Compound & Symmetry & Functional & Result \\
\hline
LaNiZnSn2 & P4/nmm & r2SCAN & states at Fermi level with spin-orbit coupling 0.37 per eV per atom \\
La2Rh5Ga2Sn & P4/mbm, #127 & r2SCAN & states at Fermi level with spin-orbit coupling 0.29 per eV per atom \\
CaBiCr2O6 & Pmn21, #31 & r2SCAN+U & states at Fermi level with spin-orbit coupling 0.16 per eV per atom \\
Ta5Nb4Al & C2/m, #12 & r2SCAN & states at Fermi level with spin-orbit coupling 0.99 per eV per atom; cohesive energy with spin-orbit coupling 6.72 eV/atom \\
ScPd9Sb2 & P4/mmm, #123 & r2SCAN & states at Fermi level with spin-orbit coupling 0.38 per eV per atom \\
Rb2K6Au2O & P-31m, #162 & r2SCAN & states at Fermi level with spin-orbit coupling 0.49 per eV per atom \\
In2Sn3Bi2 & Pnnm, #58 & r2SCAN+rVV10 & states at Fermi level with spin-orbit coupling 0.45 per eV per atom \\
Ca2Rh2Sn & Immm, #71 & r2SCAN & states at Fermi level with spin-orbit coupling 0.64 per eV per atom \\
Sr2Rh4SnSb3 & P-4m2, #115 & r2SCAN & states at Fermi level with spin-orbit coupling 0.56 per eV per atom \\
CuPtAsSe2 & Cmc21, #36 & r2SCAN & states at Fermi level with spin-orbit coupling 0.09 per eV per atom \\
CoIrPt2 & R3m & r2SCAN & states at Fermi level with spin-orbit coupling 1.18 per eV per atom; cohesive energy with spin-orbit coupling 5.33 eV/atom \\
Y2Pd2Sn & Immm & r2SCAN & states at Fermi level with spin-orbit coupling 0.34 per eV per atom \\
MgHfPd6 & P4/mmm, #123 & r2SCAN & states at Fermi level with spin-orbit coupling 0.64 per eV per atom \\
Sr2In2Bi2P & C2/m, #12 & r2SCAN+rVV10 & states at Fermi level with spin-orbit coupling 0.26 per eV per atom \\
Hf2Pd8P & Immm, #71 & r2SCAN & states at Fermi level with spin-orbit coupling 0.25 per eV per atom \\
Sc5ZrAu6 & Immm, #71 & r2SCAN & states at Fermi level with spin-orbit coupling 0.68 per eV per atom \\
Zr6AuC4 & Cmcm, #63 & r2SCAN & states at Fermi level with spin-orbit coupling 0.35 per eV per atom \\
Li2MgHg3 & P4/mmm, #123 & r2SCAN & states at Fermi level with spin-orbit coupling 0.28 per eV per atom \\
AuSnSe2 & R-3m, #166 & r2SCAN & states at Fermi level with spin-orbit coupling 0.22 per eV per atom \\
SrPt5Si3 & Cmcm, #63 & r2SCAN & states at Fermi level with spin-orbit coupling 0.34 per eV per atom \\
Fe3Pt4Ag & P4/mmm, #123 & r2SCAN & states at Fermi level with spin-orbit coupling 0.60 per eV per atom \\
Ta2Pt9Cu & P4/mmm, #123 & r2SCAN & states at Fermi level with spin-orbit coupling 0.45 per eV per atom; cohesive energy with spin-orbit coupling 6.01 eV/atom \\
La2Au4GeSi3 & P-4m2 & r2SCAN & states at Fermi level with spin-orbit coupling 0.30 per eV per atom \\
CdH2I5 & P1, #1 & r2SCAN+rVV10 & states at Fermi level with spin-orbit coupling 0.07 per eV per atom \\
La5Ir3In2 & I213 & r2SCAN & states at Fermi level with spin-orbit coupling 1.06 per eV per atom \\
AuGe5Se4 & I4/mmm, #139 & r2SCAN & states at Fermi level with spin-orbit coupling 0.21 per eV per atom \\
V3WMo4 & P4/mmm & r2SCAN & states at Fermi level with spin-orbit coupling 0.53 per eV per atom \\
CuAu8 & I4/mmm, #139 & r2SCAN & states at Fermi level with spin-orbit coupling 0.29 per eV per atom \\
Ta2NbCo9 & R-3m & r2SCAN & states at Fermi level with spin-orbit coupling 0.74 per eV per atom; cohesive energy with spin-orbit coupling 5.32 eV/atom \\
Hf2Pd3CuAl2 & P3m1, #156 & r2SCAN & states at Fermi level with spin-orbit coupling 0.33 per eV per atom \\
Ru4InSn6 & I-42m, #121 & r2SCAN & states at Fermi level with spin-orbit coupling 0.56 per eV per atom \\
PtInS & Pmn21 & r2SCAN & states at Fermi level with spin-orbit coupling 0.27 per eV per atom \\